ordered Si<sub>0.5</sub>Ge<sub>0.5</sub> (P2<sub>1</sub>, no. 4) by DD-r²SCANH → computed band gap 1.33 eV; vs experiment: Si0.5Ge0.5 (alloy, amorphous): optical gap = 1.43 eV (film, hydrogenated a-Si,Ge:H, about 50 at.% Ge, magnetron sputtered, Tauc plot)
ordered BaSe<sub>0.25</sub>Te<sub>0.75</sub> (Cmmm, no. 65), -0.8% isotropic strain within the (001) plane by r2SCAN → atomic volume 41.8 Å³ per atom
ordered CaAs<sub>0.25</sub>P<sub>2.75</sub> (P1, no. 1), -1% isotropic strain within the (100) plane by DSH → computed direct gap E<sub>g</sub>,dir 2.153 eV
CdHgSeTe (P-6m2, no. 187) by v2-sregTM → computed direct gap E<sub>g</sub>,dir 0.266 eV
Cu2HgGeSe3Te (Cm) by r2SCAN → D<sub>calc</sub> 6.471 g/cc, average nearest-neighbor distance ⟨d<sub>NN</sub>⟩ 2.466 Å, cell parameter a 8.350 Å, lattice constant b 8.323 Å, c lattice constant 6.981 Å, β angle of the conventional unit cell 126.0 deg
V<sub>3</sub>Zn<sub>6</sub>Al<sub>2</sub>Ga (C2/m, no. 12), (001) biaxial strain, ε<sub>∥</sub> = -2.25%, ε<sub>⊥</sub> = 0 by PBEsol → wavenumber of the lowest-lying optical phonon at the Brillouin zone centre (negative if imaginary) 126.7 cm⁻¹
In<sub>3</sub>AlAsSb<sub>3</sub> (R3m, no. 160) by r2SCAN → atomic volume 32.0 Å³ per atom
Ti<sub>4</sub>Co<sub>3</sub>Cu (Pmmm, no. 47), [100]–[010] shear strain: +3% by PET-OMat-S (machine-learned potential) (remark: without LO-TO splitting) → ω<sub>max</sub>(Γ) 295 cm⁻¹
In<sub>2</sub>B<sub>4</sub>As<sub>3</sub>Bi<sub>3</sub> (P3m1, no. 156) by LDA → heat of formation 0.48 eV per atom
Ag2PbGeCl6 (R3) by PBEsol → static k value 24.8
RbCsAg<sub>4</sub>P<sub>2</sub> (I-4m2, no. 119) by AM05 → heat of formation -0.15 eV per atom
Ga<sub>2</sub>AlBP<sub>4</sub> (R3m, no. 160), -0.75% isotropic strain within the (11-20) plane by r2SCAN → computed band gap 1.08 eV